When tetragonal Ag₂SbAlTe₄ (I4̄) is calculated with PBEsol+D3(BJ), the volume is 31.8 Å³/atom. When SnSi4 (C2/m) is calculated with PBEsol, the bulk modulus is 79 GPa. We ran PBEsol on monoclinic Tl₃In₂Cl₂Br₃ (Cm) (ε_biax = +1.2% in the (001) plane) and found that its volume is 33.6 Å³/atom. We ran revTPSS on cubic Hf₄N (Pm3̄m) (-2.25% [001] uniaxial strain) and found that its density of states within about 0.2 eV of the Fermi level is 0.866 states/eV per atom, its energy relative to the unstrained cell is 5.657 meV/atom and its uniaxial stress, positive in tension is -4.663 GPa. We ran GW (G₀W₀@HSE06) on CdS (P42/mnm) (-2.4% uniaxial strain along [110]) and found that its theoretical smallest direct gap is 2.537 eV. In experiments on unstrained CdS (hexagonal, P63mc), the band gap is 2.42 eV. When tetragonal HfTiO₄ (I4₁md) (+2.4% [001] uniaxial strain) is calculated with PET-OMat-S+D3(BJ) (machine-learned potential), the energy relative to the unstrained cell is 7.561 meV/atom and the uniaxial stress, positive in tension is 8.664 GPa. When tetragonal BeAg₂Br₄ (I4̄2m) is calculated with PET-OMAD-S (machine-learned potential), the bulk modulus is 17 GPa. We ran vdW-DF-cx on monoclinic InGa₃AsSb₃ (Cm) (remark: doubtful: it includes the strain energy of another functional's geometry) and found that its formation energy is 0.01 eV/atom. We ran r²SCAN on cubic MgO₂ and found that its shear modulus (Hill average) is 95.33 GPa, its Young's modulus (Hill average) is 235.0 GPa, its elastic constant C11 is 275.2 GPa, its elastic constant C12 is 82.12 GPa and its elastic constant C44 is 94.53 GPa. We ran PBEsol on CdHg2Zn2Te5 (R3m) and found that its bulk modulus is 44 GPa. We ran HSE06 on trigonal AuPbAs (P3m1) and found that its formation energy is -0.05 eV/atom. When monoclinic Ba₂CN₂BrI (Cm) is calculated with PBEsol, the bulk modulus is 24 GPa. When trigonal Th₂As₂Se (P3̄m1) is calculated with r²SCAN, the lowest optical phonon at the zone centre (negative if imaginary) is 66.15 cm⁻¹. We ran HSE06 on tetragonal Cu₂AlBS₄ (I4̄) and found that its theoretical band gap is 3.02 eV. When tetragonal SnGe₃Si₆ (I4̄m2) is calculated with GFN1-xTB (tight binding), the volume is 23.5 Å³/atom. When tetragonal Lu₂ZrRh (P4/mmm) is calculated with HSE06 (remark: without LO-TO splitting), the highest zone-center phonon is 133 cm-1. We ran PBEsol on tetragonal BAl₂PAs₂ (I4̄m2) and found that its lowest optical phonon at the zone centre (negative if imaginary) is 102.7 cm⁻¹. We ran r²SCAN on tetragonal BaMgAl₃ (I4̄m2) (-1% [100] uniaxial strain) (remark: without LO-TO splitting) and found that its highest zone-center phonon is 310 cm-1. When Li6YLuP4 (C2/m) is calculated with PBEsol, the shear modulus (Hill average) is 57.35 GPa, the Young's modulus (Hill average) is 133.3 GPa, the Poisson's ratio (Hill average) is 0.163, the longitudinal speed of sound in a polycrystal is 6.054 km/s, the transverse speed of sound in a polycrystal is 3.844 km/s and the elastic Debye temperature is 506.8 K. When orthorhombic YPt₂Zn₃ (Imm2) is calculated with HSE06, the formation energy is -0.83 eV/atom. When TaZr2Mo5 (I4/mmm) is calculated with r2SCAN+SOC, the density of states within about 0.2 eV of the Fermi level is 0.860 states/eV per atom. When orthorhombic InB₆P₇ (Imm2) is calculated with MACE-MPA-0 (machine-learned potential), the formation energy is -0.19 eV/atom. When orthorhombic CoCuIn₂ (Imm2) is calculated with r²SCAN, the theoretical band gap is 0.00 eV. When alpha-N (Pa-3) (at 4.5 GPa) is calculated with rVV10, the volume is 14.3 Å³/atom.